Calculated properties

cubic YN(100) on orthorhombic Na2PtO2(001) by r2SCAN+rVV10 with HSE06 band edges => VBO (YN relative to Na2PtO2) 1.00 eV, CBO (YN relative to Na2PtO2) -1.12 eV
hexagonal ZnS(10-10) [4H polytype] on tetragonal BaSe3(100) by r2SCAN+rVV10 with HSE06 band edges => VBO (ZnS relative to BaSe3) -0.75 eV, CBO (ZnS relative to BaSe3) 0.83 eV
cubic ZnSe(110) on tetragonal InGaAs2(112) [zincblende (110)] by r2SCAN+rVV10 (remark: not checked against measurements) => VBO (ZnSe relative to InGaAs2) -0.81 eV, CBO (ZnSe relative to InGaAs2) 0.73 eV
orthorhombic SrV2O6(001) on tetragonal AlGaAs2(100) [zincblende (110)] by r2SCAN+rVV10 with HSE06 band edges => VBO (SrV2O6 relative to AlGaAs2) -2.76 eV, CBO (SrV2O6 relative to AlGaAs2) -0.30 eV
kesterite Cu2ZnGeTe4(100) on cubic SrF2(110) by r2SCAN+rVV10 with HSE06 band edges => VBO (Cu2ZnGeTe4 relative to SrF2) 4.03 eV, CBO (Cu2ZnGeTe4 relative to SrF2) -4.65 eV
tetragonal AgAlSe2(101) on tetragonal InGaAs2(100) [zincblende (110)] by r2SCAN+rVV10 with HSE06 band edges => VBO (AgAlSe2 relative to InGaAs2) -0.93 eV, CBO (AgAlSe2 relative to InGaAs2) 0.82 eV
rhombohedral InSe(0001) on cubic Ar(111) by r2SCAN+rVV10 with HSE06 band edges => VBO (InSe relative to Ar) 5.23 eV, CBO (InSe relative to Ar) -4.06 eV
orthorhombic InGaN2(010) [wurtzite (10-10)] on trigonal SiO2(10-10) by r2SCAN+rVV10 with HSE06 band edges => VBO (InGaN2 relative to SiO2) 2.76 eV, CBO (InGaN2 relative to SiO2) -3.51 eV
cubic GaN(110) on cubic InAs(110) by r2SCAN+rVV10 with HSE06 band edges => VBO (GaN relative to InAs) -1.28 eV, CBO (GaN relative to InAs) 1.43 eV
C2/m As2Te3(100) on Pnma BaH2(001) by r2SCAN+rVV10 with HSE06 band edges => VBO (As2Te3 relative to BaH2) 0.37 eV, CBO (As2Te3 relative to BaH2) -2.85 eV
SiO2(100) (I-42d) on skutterudite IrAs3(110) by r2SCAN+rVV10 with HSE06 band edges => VBO (SiO2 relative to IrAs3) -4.91 eV, CBO (SiO2 relative to IrAs3) 2.19 eV
orthorhombic GeSe(001) on γ-Sr2GeSe4(100) by r2SCAN+rVV10 with HSE06 band edges => VBO (GeSe relative to Sr2GeSe4) 1.50 eV, CBO (GeSe relative to Sr2GeSe4) 0.20 eV
6H SiC(10-10) on tetragonal Ba2ZnN2(001) by r2SCAN+rVV10 with HSE06 band edges => VBO (SiC relative to Ba2ZnN2) -0.67 eV, CBO (SiC relative to Ba2ZnN2) 1.06 eV
tetragonal ZnGeP2(110) on cubic GaP(110) by DFT-HSE06 (remark: not checked against measurements) => VBO (ZnGeP2 relative to GaP) 0.11 eV, CBO (ZnGeP2 relative to GaP) -0.24 eV
rhombohedral RbLaSe2(0001) on tetragonal SnO(001) by r2SCAN+rVV10 with HSE06 band edges => VBO (RbLaSe2 relative to SnO) 0.31 eV, CBO (RbLaSe2 relative to SnO) 2.94 eV
trigonal CaI2(0001) on orthorhombic Sr3P4(010) by r2SCAN+rVV10 with HSE06 band edges => VBO (CaI2 relative to Sr3P4) -3.09 eV, CBO (CaI2 relative to Sr3P4) -0.31 eV
antifluorite Na2O(111) on cubic SrTe(100) by r2SCAN+rVV10 with HSE06 band edges => VBO (Na2O relative to SrTe) -1.47 eV, CBO (Na2O relative to SrTe) -0.07 eV
hexagonal ZnO(11-20) on tetragonal RbAgO(101) by r2SCAN+rVV10 with HSE06 band edges => VBO (ZnO relative to RbAgO) -1.55 eV, CBO (ZnO relative to RbAgO) -1.91 eV
cubic AlP(110) on orthorhombic AlInN2(100) [wurtzite (11-20)] by r2SCAN+rVV10 with HSE06 band edges => VBO (AlP relative to AlInN2) 0.96 eV, CBO (AlP relative to AlInN2) 0.72 eV
palmierite-type Ba3V2O8(0001) on hexagonal GaN(11-20) by r2SCAN+rVV10 with HSE06 band edges => VBO (Ba3V2O8 relative to GaN) -2.00 eV, CBO (Ba3V2O8 relative to GaN) 0.14 eV
hexagonal CdS(10-10) on cubic NaF(100) by r2SCAN+rVV10 with HSE06 band edges => VBO (CdS relative to NaF) 3.46 eV, CBO (CdS relative to NaF) -3.19 eV
cubic CaO(100) on X1-La2SiO5(100) by r2SCAN+rVV10 with HSE06 band edges => VBO (CaO relative to La2SiO5) 0.61 eV, CBO (CaO relative to La2SiO5) -0.32 eV
rhombohedral NaTlO2(10-14) on rhombohedral LiCoO2(0001) by r2SCAN+rVV10 with HSE06 band edges => VBO (NaTlO2 relative to LiCoO2) -0.30 eV, CBO (NaTlO2 relative to LiCoO2) -2.73 eV
Pm-3m BaZrO3(100) on Pnma Ca2Si(100) by r2SCAN+rVV10 with HSE06 band edges => VBO (BaZrO3 relative to Ca2Si) -4.09 eV, CBO (BaZrO3 relative to Ca2Si) -0.09 eV